DFT results

[r²SCAN] Ag₆BiF₁₂ (P1̄): electron density of states mass = 7.3 m_e, effective density of conduction states at 300 K = 4.9e+20 per cm³, distance to the next conduction band of its spin = 0.00 eV, hole density of states mass = 19 m_e, effective density of valence states at 300 K = 2.1e+21 per cm³, distance to the next valence band of its spin = 0.00 eV
[r2SCAN+rVV10] KLiInI₃ (P2₁/m): formation energy = -1.14 eV/atom
[HSE] Sr₄Pd₅PtP₆ (Immm): calculated band gap with spin-orbit coupling = 0.00 eV
[r²SCAN] Fe6CoPd (R-3m): electrons per atom (filled shells, Fe 3d) = 6.7, band centre from the Fermi level (filled shells, Fe 3d) = -2.71 eV, electrons per atom (filled shells, Co 3d) = 7.8, band centre from the Fermi level (filled shells, Co 3d) = -2.71 eV, electrons per atom (filled shells, Pd 4d) = 9.2, band centre from the Fermi level (filled shells, Pd 4d) = -4.30 eV
[r2SCAN+rVV10] C₈H₈Cl₄N₄Zn (Cmcm): distance to the next valence band = 0.00 eV
[r²SCAN] TiIrZn2 (P21/m), 193Ir Mössbauer spectrum: isomer shift against Ir metal (Ir) = 0.97 mm/s
[r²SCAN] ordered Ag₃In₀.₈Ga₀.₂ (P4/mmm): interband ε2 (3 eV) = 5.9, interband ε2 (5 eV) = 3.6
[r²SCAN] ordered Hf₀.₅Zr₀.₅Pd (P4/mmm): electrons per atom (filled shells, Hf 5d) = 2.9, band centre from the Fermi level (filled shells, Hf 5d) = -2.63 eV, electrons per atom (filled shells, Zr 4d) = 2.9, band centre from the Fermi level (filled shells, Zr 4d) = -2.53 eV, electrons per atom (filled shells, Pd 4d) = 9.2, band centre from the Fermi level (filled shells, Pd 4d) = -3.96 eV
[r2SCAN+U] NaLiMnO3 (C2/m): magnetisation = 0.63 T
[r²SCAN] Sc2TiZnO (P4/mmm): plasma frequency = 1.94 eV, rms Fermi velocity = 2.04 ×10⁵ m/s, resistivity times mean free path = 29.7 ×10⁻¹⁶ Ω m², lowest plasma frequency = 1.89 eV, highest plasma frequency = 2.03 eV, resistivity times mean free path along best axis = 28.6 ×10⁻¹⁶ Ω m²
[r²SCAN] CaMgGe (P4/nmm): bulk modulus = 50 GPa
[r2SCAN+rVV10] C₁₆H₁₅NO (P1): volume = 8.9 Å³/atom
[r2SCAN+rVV10] CsBaNbSe₄ (P2₁/m): electron density of states mass = 2.7 m_e, effective density of conduction states at 300 K = 1.1e+20 per cm³, distance to the next conduction band = 0.06 eV, hole mass = 1.3 m_e, hole density of states mass = 2.4 m_e, effective density of valence states at 300 K = 9.2e+19 per cm³
[r²SCAN] LaAlGe (I4₁md): interband ε2 (3 eV) = 16, interband ε2 (5 eV) = 10
[r2SCAN+U+rVV10] BaAgCuCl₅ (C2/c): resistivity times mean free path along worst axis = 584 ×10⁻¹⁶ Ω m²
[r²SCAN] Ti₆V₇ (R3̄m): density = 5.44 g/cm³
[r2SCAN+rVV10] Rb₂CaI₂Br₂ (I4/mmm): electron density of states mass = 0.37 m_e, effective density of conduction states at 300 K = 5.6e+18 per cm³, distance to the next conduction band = 0.04 eV, hole mass = 2.5 m_e, hole density of states mass = 5.7 m_e, effective density of valence states at 300 K = 3.4e+20 per cm³
[r²SCAN] LiPtCd₂ (Fm3̄m): states at the Fermi level per eV per atom of its element (Pt 5d) = 0.21, states at the Fermi level per eV per atom of its element (Cd 4d) = 0.007
[r²SCAN] NpCu₅Al₇ (Imm2): nearest neighbours (Cu–Al) = 2.51 Å, nearest neighbours (Cu–Cu) = 2.51 Å, nearest neighbours (Al–Al) = 2.64 Å, nearest neighbours (Np–Al) = 3.01 Å
[r²SCAN] SrCuScSe2S (Cmcm): hole mass (along a) = 0.32 m_e, hole mass (along c) = 1.3 m_e, hole mass (along b) = 1.3 m_e
[HSE] Cs3Al2As3 (P21/m): calculated least direct gap = 1.84 eV, calculated band gap with spin-orbit coupling = 1.83 eV
[r2SCAN+rVV10] SrZnSbBr (R-3m): field gradient Vzz (Br) = -1.99 ×10²¹ V/m², field gradient's asymmetry (Br) = 0.00, quadrupole coupling size (Br) = 14.8 MHz, highest NQR line (Br) = 7.42 MHz
[r²SCAN] La₂Ir (P4₂/mnm): density = 7.70 g/cm³
[r²SCAN] ScPtSi2 (Pnma): volume = 17.0 Å³/atom
[r²SCAN] CoPd₂Pt₆ (P6̄m2): states at the Fermi level = 1.11 per eV per atom
[r²SCAN] Y₃Ni₂PdAl₃ (P6̄2m): electrons per atom (filled shells, Al 3p) = 2.3, band centre from the Fermi level (filled shells, Al 3p) = -2.53 eV
[r2SCAN+rVV10] C₁₂H₁₀CuN₂O₆ (Cc): electrons per atom (filled shells, N 2p) = 3.6, band centre from the valence band top (filled shells, N 2p) = -5.08 eV, electrons per atom (filled shells, H 1s) = 0.6, band centre from the valence band top (filled shells, H 1s) = -6.47 eV, electrons per atom (filled shells, Cu 3d) = 9.3, band centre from the valence band top (filled shells, Cu 3d) = -2.58 eV
[r²SCAN] Hf6SnSb2 (P-62m): field gradient Vzz (Sn) = -12.6 ×10²¹ V/m², field gradient's asymmetry (Sn) = 0.00, field gradient Vzz (Sb) = 4.82 ×10²¹ V/m², field gradient's asymmetry (Sb) = 0.00, quadrupole coupling size (Sb) = 63.3 MHz, highest NQR line (Sb) = 19.0 MHz
[r²SCAN] Sc2Ru5GeSi2 (P4/mbm): interband ε2 (3 eV) = 20, interband ε2 (5 eV) = 10
[r2SCAN+rVV10] Tl2Sn3S6 (C2/m): states at Fermi level with spin-orbit coupling = 0.51 per eV per atom
[r²SCAN] Pt₁₂InSb₃ (Fmm2): states at the Fermi level = 0.36 per eV per atom
[r²SCAN] CeRuSi₂ (P2₁/m): electrons per atom (filled shells, Ce 5d) = 2.4, band centre from the Fermi level (filled shells, Ce 5d) = -2.65 eV, electrons per atom (filled shells, Ce 4f) = 1.1, band centre from the Fermi level (filled shells, Ce 4f) = -0.46 eV, electrons per atom (filled shells, Ru 4d) = 7.5, band centre from the Fermi level (filled shells, Ru 4d) = -2.84 eV